First-principles data

- Cm<sub>3</sub>NCl<sub>6</sub> in P-1: r²SCAN+rVV10 (remark: the magnetic order is undecided) largest atomic moment 6.37 μB, magnetisation 0.00 T, lead of parallel spins over the best other order -12 meV per magnetic atom
- Ba<sub>2</sub>ZnMoO<sub>6</sub> in Fm-3m: r²SCAN+U calculated band gap 2.6 eV
- KSrNbO4 in P-1: r²SCAN energy of formation -2.9 eV per atom
- MgV<sub>8</sub>O<sub>9</sub> in Pmmn: r²SCAN density 5.46 g/cm³, cohesive energy 5.89 eV/atom
- Cs2HgNiCl6 in I4/mmm: r²SCAN+rVV10 calculated band gap 0.6 eV
- Hf<sub>4</sub>Co<sub>7</sub>Ge<sub>6</sub> in Im-3m: GGA-PBE net moment 0.0 μB per atom
- KNa<sub>2</sub>AuO<sub>2</sub> in Ibam: r²SCAN net moment 0.0 μB per atom
- KAsF<sub>4</sub> in C2: HSE calculated band gap 6.2 eV
- Ca(BF<sub>4</sub>)<sub>2</sub> in P2<sub>1</sub>: DD-r²SCANH excess of the least direct gap over the band gap by DD-r2SCANH 0.02 eV
- Cu2ZnB2S5 in C2221: r²SCAN density 4.12 g/cm³, energy above competing phases 23 meV/atom, cohesive energy 4.17 eV/atom
- MgBe<sub>2</sub>P<sub>2</sub> in P-3m1: r²SCAN+rVV10 calculated band gap 1.0 eV
- KBa2GaSe4 in I-42m: r²SCAN+rVV10 volume 29 Å³ per atom
- MgV<sub>7</sub>O<sub>8</sub> in Fm-3m: r²SCAN net moment 0.0 μB per atom
- TiS in R-3m: r²SCAN density 4.21 g/cm³, energy above competing phases 167 meV/atom, cohesive energy 5.30 eV/atom, states at Fermi level 0.71 per eV per atom [expt.: TiS (hexagonal, P63/mmc): density = 4.46 g/cm³ (theoretical density)]
- NaSi2N3 in Cmc21: derived from the RPA on formation and cohesion (on PBEsol's orbitals) formation energy per N atom by the RPA -2.22 eV
- Li<sub>2</sub>Ni<sub>3</sub>RhO<sub>8</sub> in C2/m: r²SCAN+U density 5.11 g/cm³, states at Fermi level 0.316 per eV per atom